Computed values

NH4CoF3 (I4/mcm) by r2SCAN+rVV10 -> total magnetic moment per atom 0.00 μB per atom
Ta5NiSi2 (I4/mcm) by DFT-r2SCAN -> total magnetic moment per atom 0.00 μB per atom
MnTiO4 (I4_1md) by r2SCAN+U -> total magnetic moment per atom 0.00 μB per atom
SiH2S (P2_1/c) by r2SCAN+D4 -> total magnetic moment per atom 0.00 μB per atom